Q: What does r2SCAN+rVV10 give for a 5-atom W cluster on bare α-MoO3(010) (lowest form found, unreacted with the surface) (remark: this method missed its lab check; may include a change of the surface itself; an atom lies within the surface; includes a change of depth between the clusters; a much lower form may have been missed; rests on an intact structure that is metastable against reacting with the surface)?
A: The fragmentation energy into adsorbed clusters of 3 and 2 atoms is -0.22 eV.